Computed values

Within r2SCAN meta-GGA, PdP3 in Im-3 is found to have a relative width of the superconducting gap distribution on the Fermi surface in r2SCAN, with any spin-orbit coupling correction of 42 %, a clean-limit London penetration depth of 100 nm, a clean-limit coherence length (r2SCAN, with any SOC correction) of 36 nm, a r2SCAN λ⟨ω²⟩ with spin-orbit correction where applied of 847 meV² and a logarithmic average phonon frequency ω_log in r2SCAN, including any spin-orbit correction of 29.4 meV. Within r2SCAN meta-GGA, hexagonal close-packed Ru is found to have a relative width of the superconducting gap distribution on the Fermi surface in r2SCAN, with any spin-orbit coupling correction of 44 %, a clean-limit London penetration depth (r2SCAN, with any spin-orbit correction) of 27 nm, a clean-limit coherence length (r2SCAN, with any SOC correction) of 490 nm, a r2SCAN λ⟨ω²⟩ with spin-orbit correction where applied of 288 meV², a logarithmic average phonon frequency ω_log in r2SCAN, including any spin-orbit correction of 23.7 meV and a clean-limit depairing current density of 29 MA/cm².